Computed values

crystal, space group, case, method, result
tetragonal Zr3Fe2Cu, P4/mmm, -, r2SCAN, density of states within about 0.2 eV of the Fermi level 0.558 states/eV per atom
monoclinic Ti4Pd3Au, Pm, -, HSE06, density of states within about 0.2 eV of the Fermi level 0.475 states/eV per atom; spin polarisation near the Fermi level 7.93 %; largest spin moment on one atom 1.107 μB
tetragonal Sc5Mn4Cu, P4/mmm, -, r2SCAN, density of states within about 0.2 eV of the Fermi level 1.194 states/eV per atom; spin polarisation near the Fermi level -51.12 %; largest spin moment on one atom 3.367 μB
BaSrAu2S2Br2, P4mm, -, r2SCAN, density of states within about 0.2 eV of the Fermi level 0.409 states/eV per atom
NbNi4Al, F-43m, -, MS-PBEl, density of states within about 0.2 eV of the Fermi level 0.929 states/eV per atom
SrZn3Ga, I4mm, +0.75% biaxial strain in the (110) plane, r2SCAN, "density of states within about 0.2 eV of the Fermi level 0.423 states/eV per atom; energy relative to the unstrained cell 0.533 meV/atom; mean in-plane stress, positive in tension 0.731 GPa"
orthorhombic RuPt4NiGe4, Amm2, -, BEEF-vdW, density of states within about 0.2 eV of the Fermi level 0.525 states/eV per atom
orthorhombic Ti2PdCuGa4, Amm2, -, WC, density of states within about 0.2 eV of the Fermi level 0.596 states/eV per atom